Calculated properties

We ran r2SCAN+rVV10 on Re2K3NCl10 (space group I4/mmm, #139) and found that its nearest neighbours (Re–N) is 1.79 Å, its nearest neighbours (Re–Cl) is 2.35 Å and its nearest neighbours (K–Cl) is 3.20 Å. We ran r²SCAN on Y3Mg2TiS8 (space group R-3m) and found that its electron density of states mass is 0.99 m_e, its effective density of conduction states at 300 K is 2.5e+19 per cm³, its distance to the next conduction band of its spin is 0.00 eV, its distance to the conduction bottom of the other spin is 0.40 eV, its hole mass is 6.0 m_e and its hole density of states mass is 7.4 m_e. We ran r2SCAN+rVV10 on TlGaBr4 (space group P21/c) and found that its mean electron effective mass is 1.50 m_e. We ran r²SCAN on AlAuSr2 (space group Amm2, #38) and found that its electrons per atom (filled shells, Au 5d) is 9.7, its band centre from the Fermi level (filled shells, Au 5d) is -4.92 eV, its electrons per atom (filled shells, Al 3p) is 3.1 and its band centre from the Fermi level (filled shells, Al 3p) is -1.64 eV.